formula & space group & case & functional & remark & result \\
\hline
tetragonal IrCu$_{2}$Al$_{9}$ & P4/mmm & - & DFT (LDA) & - & density of states within about 0.4 eV of the Fermi level 0.332 states/eV per atom \\
L12 TiRh$_{3}$ & - & W replacing Ti (W$_\text{Ti}$), on 1 of 8 sublattice sites & DFT (PBEsol) & - & density of states within about 0.4 eV of the Fermi level 0.801 states/eV per atom \\
trigonal La$_{3}$Se$_{2}$S & P$\bar{3}$m1 & neutral interstitial Se (Se$_\text{i}$), 24-atom supercell & DFT (PBEsol) & - & density of states within about 0.4 eV of the Fermi level 0.493 states/eV per atom \\
monoclinic In$_{3}$Se$_{4}$ & C2/m & - & OFR2 & - & density of states within about 0.4 eV of the Fermi level 0.178 states/eV per atom \\
orthorhombic Au$_{3}$In & Fmmm & - & DFT (r2SCAN) & - & density of states within about 0.4 eV of the Fermi level 0.298 states/eV per atom \\
trigonal BaLa$_{2}$Se$_{3}$ & P$\bar{3}$m1 & neutral Ba antisite on the La site (Ba$_\text{La}$), 24-atom supercell & SG4 & - & density of states within about 0.4 eV of the Fermi level 0.398 states/eV per atom \\
tetragonal BaIr$_{4}$Ge$_{6}$ & I$\bar{4}$2m & neutral Ir vacancy (V$_\text{Ir}$), 33-atom supercell & r2SCAN+SOC & - & density of states within about 0.4 eV of the Fermi level 0.287 states/eV per atom \\
monoclinic Hf$_{3}$Ta$_{3}$W$_{2}$C$_{8}$ & P2/m & - & DFT (r2SCAN) & - & density of states within about 0.4 eV of the Fermi level 0.284 states/eV per atom; energy of mixing from Ta3WC4 and Hf3WC4 in the R-3m structure -8.164 meV/atom \\
tetragonal Ti$_{3}$Pd$_{5}$ & P4/mmm & Cd replacing Ti (Cd$_\text{Ti}$) (next to 9 Pd and 5 Ti), doped with 8.33% cadmium & hybrid DFT (HSE06) & - & density of states within about 0.4 eV of the Fermi level 0.444 states/eV per atom \\
cubic Mn$_{23}$C$_{6}$ & Fm$\bar{3}$m & B replacing C (B$_\text{C}$), on 1 of 6 sublattice sites & DFT (PBEsol) & doubtful & density of states within about 0.4 eV of the Fermi level 1.135 states/eV per atom; spin polarisation near the Fermi level 5.93 %; net spin moment of the cell 11.51 μB; largest spin moment on one atom 1.543 μB \\
hexagonal Y$_{4}$SnN$_{2}$S & P$\bar{6}$m2 & Te replacing S (Te$_\text{S}$), on 1 of 4 sublattice sites & hybrid DFT (HSE06) & - & density of states within about 0.4 eV of the Fermi level 0.285 states/eV per atom \\
trigonal Hf$_{5}$S$_{3}$Se$_{5}$Te$_{2}$ & P3m1 & neutral S antisite on the Se site (S$_\text{Se}$) (site 5 of 5), 45-atom supercell & r2SCAN+D3(BJ) & - & density of states within about 0.4 eV of the Fermi level 0.204 states/eV per atom \\
tetragonal Ba$_{2}$GaBi$_{5}$ & I4mm & neutral Ba vacancy (V$_\text{Ba}$), 32-atom supercell & mBEEF & - & density of states within about 0.4 eV of the Fermi level 0.508 states/eV per atom \\
tetragonal BaAl$_{2}$Sn$_{2}$ & P4/nmm & neutral Sn antisite on the Al site (Sn$_\text{Al}$) (4-fold site), 30-atom supercell & DFT (r2SCAN) & - & density of states within about 0.4 eV of the Fermi level 0.337 states/eV per atom \\
orthorhombic Ca$_{2}$CuO$_{3}$ & Immm & - & hybrid DFT (HSE06) & - & density of states within about 0.4 eV of the Fermi level 0.099 states/eV per atom \\
rhombohedral Ga$_{7}$Al$_{7}$O$_{12}$F$_{2}$ & R$\bar{3}$ & distant pair & hybrid DFT (HSE06) & - & density of states within about 0.4 eV of the Fermi level 0.084 states/eV per atom \\
orthorhombic GaBAsSb & Pmm2 & neutral Ga antisite on the Sb site (Ga$_\text{Sb}$), 32-atom supercell & DFT (r2SCAN) & - & density of states within about 0.4 eV of the Fermi level 0.080 states/eV per atom \\
Y3TiGa12 & P4/mmm & neutral N interstitial, 32-atom cell & HISS & - & density of states within about 0.4 eV of the Fermi level 0.333 states/eV per atom \\
rhombohedral MoRuCoSi$_{3}$ & R3m & Al replacing Si (Al$_\text{Si}$) (next to 4 Co and 6 Si), on 1 of 18 sublattice sites & hybrid DFT (HSE06) & - & density of states within about 0.4 eV of the Fermi level 0.259 states/eV per atom \\
trigonal Pt$_{2}$Bi$_{3}$Te & P$\bar{3}$ & Se replacing Te (Se$_\text{Te}$), on 1 of 6 sublattice sites & DFT (PBEsol) & - & density of states within about 0.4 eV of the Fermi level 0.450 states/eV per atom \\
tetragonal LaScGa$_{6}$ & P4/mmm & - & optB86b-vdW & - & density of states within about 0.4 eV of the Fermi level 0.454 states/eV per atom \\
Ti6CuAl5 & Cmmm & - & DFT (PBEsol) & - & density of states within about 0.4 eV of the Fermi level 0.908 states/eV per atom \\
trigonal LaGa$_{2}$Si$_{2}$ & P$\bar{3}$m1 & - & DFT (LDA) & - & density of states within about 0.4 eV of the Fermi level 0.386 states/eV per atom \\
tetragonal TaVMoRu & P4mm & W replacing Mo (W$_\text{Mo}$), on 1 of 8 sublattice sites & HSE12s & - & density of states within about 0.4 eV of the Fermi level 0.306 states/eV per atom \\
orthorhombic LaZr$_{7}$Si$_{4}$ & Immm & near configuration & hybrid DFT (HSE06) & - & density of states within about 0.4 eV of the Fermi level 0.557 states/eV per atom \\
orthorhombic TiNiCu$_{4}$Al$_{2}$ & Pmmm & Ge replacing Al (Ge$_\text{Al}$) (next to 2 Al, 8 Cu and 2 Ti), biaxial ε$_{∥}$ = +1% on (010) ≡ {100}_tet, 12.5% Ge & DFT (PBEsol) & - & density of states within about 0.4 eV of the Fermi level 0.576 states/eV per atom \\
tetragonal La$_{8}$IrPt$_{5}$ & I$\bar{4}$ & - & HISS & - & density of states within about 0.4 eV of the Fermi level 0.680 states/eV per atom \\
tetragonal Hf$_{5}$TiZr$_{2}$O$_{2}$ & I4/mmm & - & hybrid DFT (HSE06) & - & density of states within about 0.4 eV of the Fermi level 0.534 states/eV per atom \\
triclinic Ag$_{7}$Al & P$\bar{1}$ & - & HSEsol & - & density of states within about 0.4 eV of the Fermi level 0.236 states/eV per atom \\
Hf2Ti4In3 & C2/m & neutral In-on-Ti antisite (next to 2 Hf, 4 In and 6 Ti), 27-atom cell & hybrid DFT (HSE06) & - & density of states within about 0.4 eV of the Fermi level 0.491 states/eV per atom \\
Nb4WCr3N4 & Amm2 & - & hybrid DFT (HSE06) & - & density of states within about 0.4 eV of the Fermi level 0.280 states/eV per atom \\
tetragonal Ba$_{2}$IrBiN & P4/mmm & Ru replacing Ir (Ru$_\text{Ir}$), on 1 of 6 sublattice sites & hybrid DFT (HSE06) & - & density of states within about 0.4 eV of the Fermi level 0.270 states/eV per atom \\